Simulation summary

The point defect C_O in monoclinic hafnium oxide (space group P2₁/c) (4-fold Hf-coordinated O site, mean distance 2.20 Å, total magnetic moment 0 μB for q = 0 and 1 μB for q = -1) was studied in r2SCAN meta-GGA (remark: one charge is never the lowest (negative U); the spin is unsure; a lower electronic state was found; the carrier changes its orbital on the way; one vibration describes it poorly; the host also self-traps holes; from an extrapolated curve; such barriers missed their lab check, and real ones can be far lower), where its classical capture barrier from the configuration-coordinate curves (hole capture at charge -1) equals 0.01 eV.